Benchmark for SbSeBr (Pnma)

### Density
| source | value | notes |
|---|---|---|
| r2SCAN+rVV10 | 5.37 g/cm³ | calculated |
| PBE+D3(BJ) | 5.514 g/cm³ | calculated |
| HSE06+D3 | 5.73 g/cm³ | calculated |
| HSEsol | 5.41 g/cm³ | calculated |
| r2SCAN+D4 | 5.29 g/cm³ | calculated |
| rev-vdW-DF2 | 5.37 g/cm³ | calculated |
| vdW-DF-cx | 5.53 g/cm³ | calculated |
| HSE06 | 4.85 g/cm³ | calculated |
| optB86b-vdW | 5.4 g/cm³ | calculated |
| lab | 5.57 g/cm³ | 298 K, X-ray |

### Band gap
| source | value | notes |
|---|---|---|
| PBE+D3 | 1.14 eV | calculated |
| HSEsol | 1.91 eV | calculated |
| vdW-DF-cx | 1.21 eV | calculated |
| HSE06 with spin-orbit coupling | 1.82 eV | calculated |
| GW (G0W0 from r2SCAN) | 2.15 eV | calculated |
| PBEsol+D3(BJ) | 1.16 eV | calculated |
| optB86b-vdW | 1.23 eV | calculated |
| rev-vdW-DF2 | 1.22 eV | calculated |
| HSE06+D3 | 1.81 eV | calculated |
| MS2 | 1.38 eV | calculated |
| r2SCAN+rVV10 | 1.53 eV | calculated |
| HSE06 | 1.89 eV | calculated |
| LDA | 1.10 eV | calculated |
| r2SCAN+D3(BJ) | 1.49 eV | calculated |
| lab | 1.92 eV | single crystal, photoconductivity spectrum |
| lab | 1.84 eV | SbSI type |